Calculations on AuIn₂Sb₃ (P3̄m1) with GGA-PBEsol yield a V/N of 26.0 Å3/atom.
With GFN1-xTB (tight binding), we obtain for AlGa₃P₃As (Amm2) (-2.4% axial strain in the [100] direction) a V/N of 22.1 Å3/atom.
With PET-OMat-S (machine-learned potential), we obtain for BeZn3S4 (P3m1) (+1% biaxial strain in the (11-20) plane) a V/N of 19.0 Å3/atom.
With GGA-PBEsol, we obtain for CdGeNAs (P3m1) (1 GPa) a V/N of 19.1 Å3/atom.